Computed values

HISS gives the (10-10) surface of Ti2Co3Ge (P63/mmc) (12.5 Å film) (remark: doubtful: it includes the strain energy of another functional's geometry) an E_surf of 2.74 J/m^2.

r²SCAN predicts that rhenium substituting for selenium (site 2 of 2) in γ-GaSe (R3m, rhombohedral) (sublattice concentration 1/14) has a total spin moment per cell of 3 Bohr magnetons.